First-principles data

formula  space group  theory  result
cubic LaCu  Pm-3m  DFT-r2SCAN  formation energy per atom -0.11 eV atom⁻¹
NaOCN  P212121  DFT-PBE  B0 20 GPa